TiCl4 adsorbed on AlN(0001), with three F for every four top Al atoms, coverage 1.00 per nm², intact; rev-vdW-DF2//r2SCAN+rVV10 (remark: not checked against measurements; the slab has an unscreened polarization field; a bond of the surface opens); adsorption energy (negative if bound) -2.20 eV
MoO2Cl2 adsorbed on Mo(110) with a precoverage of 7.1 CH3 nm⁻², surface cell area 1.12 nm²; r2SCAN+rVV10//rev-vdW-DF2 (remark: the same calculation in rev-vdW-DF2 missed its lab check on clean surfaces); adsorption energy (negative if bound) -3.36 eV
HBr adsorbed on the hydroxylated monoclinic ZrO2 (-111) surface (4.5 bridging OH/nm²), not dissociated, surface concentration 0.75E14 cm-2; ωB97M-V//r2SCAN+rVV10 (remark: not checked against measurements; at best metastable, as a reacted form is lower in r2SCAN+rVV10); adsorption energy (negative if bound) -0.46 eV
pristine (001) facet of C54-type TiSi2, F atom (bonded to Ti of the surface; one of 3 alike) of reacted SF6 (split into F3S (on Si) and 3 × F (on Ti)), θ = 0.64 nm⁻²; PBEsol ΔSCF on r2SCAN+rVV10 geometries (remark: its lab check passed, but had no case like this; the thin slab distorts; the surface is metastable, as it has a lower form; other products may be lower); core-level F 1s binding energy (from the Fermi level, calibrated to one measured line) 683.89 eV